{"formula": "bare W(100)", "case": "one impact of a neutral 8 eV He atom, incident along the normal, on a line that passes 1.87 Å from W at the top and 1.94 Å from W at the top, slab at 0 K, at the moment of the greatest force on the projectile", "xc": "PBEsol on r2SCAN geometries", "remark": "not checked against measurements; one trajectory, not a mean", "E_pot − E_pot(slab at rest, projectile at ∞) [eV]": 7.13}
{"formula": "pristine Pt(111)", "case": "one impact of a neutral 4 eV Xe atom, projectile launched 45° from the normal, aimed to miss one top-layer platinum atom by 1.34 Å and another by 1.03 Å, 0 K substrate, taken when the projectile feels the strongest force", "xc": "PBEsol on r2SCAN geometries", "remark": "not checked against measurements; one trajectory, not a mean", "E_pot − E_pot(slab at rest, projectile at ∞) [eV]": 1.18}
{"formula": "fluorinated monoclinic HfO2(-111) with 18.3 × 10¹⁴ F atoms/cm²", "case": "one impact of a neutral 25 eV H atom, incident along the normal, on a line that passes 1.14 Å from F 1.0 Å above the top and 1.30 Å from Hf 0.5 Å below the top, slab at 0 K, at the moment of the greatest force on the projectile", "xc": "PBEsol on r2SCAN geometries", "remark": "not checked against measurements; one trajectory, not a mean", "E_pot − E_pot(slab at rest, projectile at ∞) [eV]": 14.37}
{"formula": "(2×1)-reconstructed silicon (100) surface with one fluorine atom bonded to each dimer atom", "case": "one impact of a neutral 5 eV Cl atom, incident along the normal, on a line that passes 1.31 Å from Si 2.5 Å below the top and 0.63 Å from Si 3.9 Å below the top, slab at 0 K, at the moment of the greatest force on the projectile", "xc": "PBEsol on r2SCAN geometries", "remark": "not checked against measurements; one trajectory, not a mean", "E_pot − E_pot(slab at rest, projectile at ∞) [eV]": 1.33}